Calculated properties

Crystal & Space group & Case & Theory & Result \\
\hline
B1 GaP & - & - & GGA-PBE & mean density of states in a window of roughly ±0.2 eV centred on E_F 0.531 states/eV per atom; Fermi-surface average of v_F 8.302 10⁵ m/s \\
RuPdNi2Ge4 & Pm, monoclinic & - & GGA-PBEsol & mean density of states in a window of roughly ±0.2 eV centred on E_F 0.321 states/eV per atom \\
WTeSe6 & - & free-standing 2D crystal & GGA-PBEsol & mean density of states in a window of roughly ±0.2 eV centred on E_F 0.559 states/eV per atom \\
ZrTa2Ge2Si4 & C2, monoclinic & - & GGA-PBEsol & mean density of states in a window of roughly ±0.2 eV centred on E_F 0.229 states/eV per atom \\
NbWMo & P3m1, trigonal & under 4 GPa & GGA-PBE & mean density of states in a window of roughly ±0.2 eV centred on E_F 0.484 states/eV per atom; Fermi-surface average of v_F 7.933 10⁵ m/s \\
CrSe2 & - & free-standing 2D crystal, uniaxial strain of +2% in the sheet plane, transverse to the shortest primitive vector & LDA (VWN) & mean density of states in a window of roughly ±0.2 eV centred on E_F 0.866 states/eV per atom; spin polarization around the Fermi energy 88.35 %; maximum site-projected spin moment 2.315 Bohr magnetons \\
PbHg3SeTe3 & P4/mmm, tetragonal & under 6 GPa & optB86b-vdW & mean density of states in a window of roughly ±0.2 eV centred on E_F 0.393 states/eV per atom \\
C15 ZrV2 & Fd-3m, cubic & (001) biaxial strain, ε = +2.4% & GGA-PBEsol & mean density of states in a window of roughly ±0.2 eV centred on E_F 1.938 states/eV per atom; energy difference ΔE with respect to the unstrained lattice 6.065 meV per atom; average in-plane stress (σ_xx + σ_yy)/2 (tensile > 0) 2.272 GPa \\